Computed values

We ran r2SCAN+rVV10 on Rb2Au2TiS4 [P4_2/mcm] and found that its quadrupole coupling size (Ti) is 6.19 MHz, its highest NQR line (Ti) is 1.33 MHz, its field gradient Vzz (S) is 7.60 ×10²¹ V/m², its field gradient's asymmetry (S) is 0.59, its quadrupole coupling size (S) is 12.7 MHz and its highest NQR line (S) is 6.74 MHz.

When CrNi2Rh [P4/mmm] is calculated with r2SCAN, the quadrupole coupling size (Ni) is 7.44 MHz, the highest NQR line (Ni) is 3.84 MHz, the field gradient Vzz (Rh) is -4.21 ×10²¹ V/m² and the field gradient's asymmetry (Rh) is 0.00.

We ran r2SCAN on ZrNiZn2 [Cmcm] and found that its quadrupole coupling size (Ni) is 16.6 MHz, its highest NQR line (Ni) is 8.41 MHz, its field gradient Vzz (Zn) is 3.01 ×10²¹ V/m², its field gradient's asymmetry (Zn) is 0.76, its quadrupole coupling size (Zn) is 8.89 MHz and its highest NQR line (Zn) is 2.45 MHz.

When SrNiGa3 [Cmcm] is calculated with r2SCAN, the quadrupole coupling size (Ni) is 7.11 MHz and the highest NQR line (Ni) is 3.57 MHz.

We ran r2SCAN on LiCuRuF6 [Pc] and found that its quadrupole coupling size (Cu) is 101 MHz, its highest NQR line (Cu) is 50.6 MHz, its field gradient Vzz (Ru) is -16.7 ×10²¹ V/m², its field gradient's asymmetry (Ru) is 0.22, its quadrupole coupling size (Ru) is 186 MHz and its highest NQR line (Ru) is 55.3 MHz.

When KSc(SeO4)2 [C2/m] is calculated with r2SCAN, the quadrupole coupling size (Sc) is 6.93 MHz, the highest NQR line (Sc) is 1.42 MHz, the field gradient Vzz (Se) is -6.13 ×10²¹ V/m² and the field gradient's asymmetry (Se) is 0.25.

When ScZr2Al [P4/mmm] is calculated with r2SCAN, the quadrupole coupling size (Zr) is 14.5 MHz, the highest NQR line (Zr) is 3.94 MHz, the field gradient Vzz (Al) is -0.34 ×10²¹ V/m², the field gradient's asymmetry (Al) is 0.00, the quadrupole coupling size (Al) is 1.20 MHz and the highest NQR line (Al) is 0.359 MHz.

When Y2Ag2In [P4/mbm] is calculated with r2SCAN, the quadrupole coupling size (In) is 161 MHz and the highest NQR line (In) is 26.8 MHz.